Calculated properties

## MgCN2 in I-42d
PET-OMAD-S (machine-learned potential) results
formation energy: -0.60 eV per atom
observed: MgCN2 (R-3m): formation enthalpy = -61 kcal/mol, or -0.661 eV/atom (298 K)

## SrClI in C2/m
PBEsol+D3(BJ) results
lowest optical phonon at the zone centre (negative if imaginary): 43.87 cm⁻¹